Simulation summary

Within vdW-DF-cx, AuCl in P42/ncm is found to have a density ρ of 7.83 g/cm3 and an energy relative to competing phases of 40 meV/atom. In the lab, AuCl (orthorhombic) shows a density of 7.6 g/cm³ (298 K). Within DFT-r2SCAN, Na2Ca2Rh3H12 in Fmmm is found to have a density ρ of 4.07 g/cm3, an energy relative to competing phases of 17 meV/atom, an E_coh of 3.20 eV/atom and a D(EF) of 0.10 per eV per atom. Within DFT-PBEsol, HgFe2S2 in I4/mmm is found to have a density ρ of 6.57 g/cm3 and a D(EF) of 0.47 per eV per atom. Within r²SCAN+rVV10, 1T-TaS2 is found to have a density ρ of 6.97 g/cm3, an energy relative to competing phases of 23 meV/atom, an E_coh of 6.02 eV/atom and a D(EF) of 0.49 per eV per atom. When TaS2 (P-3m1) is measured, the density is 7.16 g/cm³ (1s, x-ray). When TaS2 (phase not stated) is measured, the cohesive energy is 5.87 eV per atom. Within DFT-r2SCAN, OsCu2AlSi in I4mm, #107 is found to have a density ρ of 9.95 g/cm3, an energy relative to competing phases of 61 meV/atom, an E_coh of 5.10 eV/atom and a D(EF) of 0.24 per eV per atom. Y2HTe2 in P-6m2, #187 was studied in DFT (LDA), where its density ρ equals 6.57 g/cm3 and its D(EF) equals 0.49 per eV per atom. Within r²SCAN+rVV10, PdGeSe in P213, #198 is found to have a density ρ of 7.72 g/cm3, an energy relative to competing phases of 28 meV/atom and an E_coh of 4.16 eV/atom. Mo2CH in P63/mmc, #194 was studied in DFT-r2SCAN, where its density ρ equals 8.40 g/cm3, its E_coh equals 5.19 eV/atom and its D(EF) equals 0.439 per eV per atom. GaSbO4 in Pnc2 was studied in DFT-r2SCAN, where its density ρ equals 6.68 g/cm3, its energy relative to competing phases equals 23 meV/atom and its E_coh equals 4.57 eV/atom. As measured, GaSbO4 (tetragonal, P42/mnm) has a density of 6.57 g/cm³ (powder, from lattice parameters, X-ray density). Within DFT-r2SCAN, NaBaFeH7 in C2221, #20 is found to have a density ρ of 3.26 g/cm3, an energy relative to competing phases of -2 meV/atom and an E_coh of 2.74 eV/atom. Lu2Al in Pnma, #62 was studied in r²SCAN+rVV10, where its density ρ equals 8.77 g/cm3, its energy relative to competing phases equals -27 meV/atom, its E_coh equals 4.64 eV/atom and its D(EF) equals 0.65 per eV per atom. Within DFT-r2SCAN, Ti2MoZnC2 in P-3m1, #164 is found to have a density ρ of 6.33 g/cm3, an energy relative to competing phases of 89 meV/atom, an E_coh of 5.86 eV/atom and a D(EF) of 0.41 per eV per atom. Within DFT-r2SCAN, alpha-Li3AlF6 is found to have a density ρ of 2.87 g/cm3, an energy relative to competing phases of -22 meV/atom and an E_coh of 4.83 eV/atom. Ag3SBr in Pm-3m, #221 was studied in r²SCAN+rVV10, where its density ρ equals 6.39 g/cm3, its energy relative to competing phases equals 74 meV/atom and its E_coh equals 2.98 eV/atom. Within DFT-r2SCAN, TcRh3 in R-3m, #166 is found to have a density ρ of 12.21 g/cm3, an energy relative to competing phases of 79 meV/atom, an E_coh of 5.71 eV/atom and a D(EF) of 1.11 per eV per atom. Ta3ReTc2 in P-3m1, #164 was studied in DFT-r2SCAN, where its density ρ equals 15.97 g/cm3, its energy relative to competing phases equals 1 meV/atom, its E_coh equals 7.88 eV/atom and its D(EF) equals 0.20 per eV per atom. AsBrCl4 in P-43m, #215 was studied in rev-vdW-DF2, where its density ρ equals 2.40 g/cm3 and its energy relative to competing phases equals 113 meV/atom. Y2HfN3 in Immm was studied in DFT-r2SCAN, where its density ρ equals 8.22 g/cm3, its energy relative to competing phases equals 22 meV/atom, its E_coh equals 6.79 eV/atom and its D(EF) equals 0.18 per eV per atom. Within DFT-r2SCAN, LuRh3 in Pm-3m, #221 is found to have a density ρ of 12.81 g/cm3, an E_coh of 5.74 eV/atom and a D(EF) of 0.906 per eV per atom. CaRh6BeSi3 in P-6m2, #187 was studied in DFT-r2SCAN, where its density ρ equals 8.09 g/cm3, its energy relative to competing phases equals 116 meV/atom, its E_coh equals 5.56 eV/atom and its D(EF) equals 0.49 per eV per atom. PtTl2 in I4/mcm was studied in DFT-r2SCAN, where its density ρ equals 14.76 g/cm3, its energy relative to competing phases equals 11 meV/atom and its D(EF) equals 0.34 per eV per atom. NaBaIr4As4 in Cmmm, #65 was studied in r²SCAN+rVV10, where its density ρ equals 9.94 g/cm3, its energy relative to competing phases equals 3 meV/atom, its E_coh equals 5.18 eV/atom and its D(EF) equals 0.27 per eV per atom. NaBa in Pm-3m was studied in DFT-PBE, where its density ρ equals 2.58 g/cm3, its energy relative to competing phases equals 32 meV/atom, its E_coh equals 1.47 eV/atom and its D(EF) equals 1.40 per eV per atom. Within vdW-DF3-opt2, TiIrP in F-43m is found to have a density ρ of 9.37 g/cm3 and an energy relative to competing phases of 138 meV/atom. Within DFT-r2SCAN, L12 YbAl3 is found to have a density ρ of 5.70 g/cm3, an energy relative to competing phases of -8 meV/atom, an E_coh of 3.59 eV/atom and a D(EF) of 0.46 per eV per atom. Measurements on YbAl3 (Pm-3m) find a density of 5.683 g/cm³ (X-ray density). Within r²SCAN+rVV10, Rb3BN2 in Pnnm, #58 is found to have a density ρ of 3.87 g/cm3 and an E_coh of 3.60 eV/atom. Within DFT-r2SCAN, perovskite-type RbNbO3 in Amm2, #38 is found to have a density ρ of 5.45 g/cm3, an energy relative to competing phases of 28 meV/atom and an E_coh of 5.84 eV/atom. Within DFT-PBEsol, ReZn in P-6m2, #187 is found to have a density ρ of 14.65 g/cm3 and a D(EF) of 0.50 per eV per atom. Within DFT-r2SCAN, ScGaO3 in P63/mmc, #194 is found to have a density ρ of 4.92 g/cm3, an energy relative to competing phases of 14 meV/atom and an E_coh of 6.04 eV/atom. antiperovskite Ca3SnO in Pm-3m, #221 was studied in DFT-r2SCAN, where its density ρ equals 3.79 g/cm3, its energy relative to competing phases equals -60 meV/atom and its E_coh equals 4.28 eV/atom. Within r²SCAN+rVV10, Sr(OH)2 in P-3m1, #164 is found to have a density ρ of 3.25 g/cm3, an energy relative to competing phases of 23 meV/atom and an E_coh of 4.45 eV/atom. Li2RhGe in F-43m, #216 was studied in DFT-r2SCAN, where its density ρ equals 6.07 g/cm3, its E_coh equals 3.64 eV/atom and its D(EF) equals 0.40 per eV per atom.